{"compound": "LiNiPd2", "space_group": "Cmmm", "system": "double counting: fixed, kelvin: 600", "method": "PBEsol+DMFT at 600 K with a fixed double counting, paramagnetic", "Sommerfeld constant per formula unit calculated within DMFT [mJ/(mol K²)]": 24.3}